Task: estimate the rVV10 result for the neutral point defect V_Mo in alpha-molybdenum trichloride (32-atom cell, Cl-rich).
Answer: defect formation energy -2.39 eV

Task: estimate the PBE+D3 result for the neutral point defect Te_Ga (site 4 of 4) in Ga4TeSeS2 (space group P3m1) (32-atom cell, from the pure elements) (remark: doubtful: it includes the strain energy of another functional's geometry).
Answer: defect formation energy 3.08 eV

Task: estimate the GGA-PBE result for the neutral point defect Ru_Ni in RuNiAl2 (space group Fm-3m) (32-atom cell, from the pure elements) (remark: doubtful: it includes the strain energy of another functional's geometry).
Answer: defect formation energy -0.38 eV

Task: estimate the optB88-vdW result for the neutral point defect V_N (next to 3 Sc and 3 Y) in YSc2InN4 (space group R3m) (32-atom cell, from the pure elements) (remark: doubtful: it includes the strain energy of another functional's geometry).
Answer: defect formation energy 4.79 eV

Task: estimate the rev-vdW-DF2 result for the neutral point defect Sn_Se (next to 3 Bi and 3 Sb) in SnBiSbSe4 (space group R3m) (28-atom cell, from the pure elements).
Answer: defect formation energy 1.73 eV

Q: What does PET-OMat-S (machine-learned potential) give for a neutral As vacancy in Al4P2AsSb (space group P-42m) (32-atom cell, from the pure elements)?
A: The defect formation energy is 2.74 eV.

Q: What does MACE-MPA-0+D3(BJ) (machine-learned potential) give for the neutral point defect V_S in phase V sodium sulfate (28-atom cell, from the pure elements)?
A: The defect formation energy is 14.76 eV.

Q: What does PET-OMat-S (machine-learned potential) give for a neutral Si vacancy (next to 3 Mo, 1 Nb, 5 Si and 1 W) in NbWMoSi6 (space group Fmm2) (27-atom cell, from the pure elements)?
A: The defect formation energy is 2.64 eV.